formula; symmetry; theory; remark; result
tetragonal BiInOS2; P4/nmm, #129; MACE-MPA-0+D3(BJ) (machine-learned potential); -; lowest Γ-point phonon frequency excluding acoustic modes (imaginary reported as negative) 13.54 cm⁻¹
orthorhombic DyIrAl2; Cmcm, #63; r2SCAN; "not the ground state; doubtful: it includes the strain energy of another functional's geometry"; formation energy from the elements -0.92 eV per atom